When a missing O atom near the interface of noncrystalline SiO2 with the β-Ga2O3(010) surface (0.9 Å from interface 1 on the β-Ga2O3 side, 3-fold Ga-coordinated site) is calculated with HISS (remark: one site in one model; shallow levels aren't counted), the stable charge with the Fermi level at the VBM of β-Ga2O3 is 2 e and the stable charge with the Fermi level at the CBM of β-Ga2O3 is 0.00 e.